Computed values

Crystal & Space group & Method & Density [g/cm³] \\
\hline
Li2HoYMg2W2N8 & P1 & DFT-r2SCAN & 6.07 \\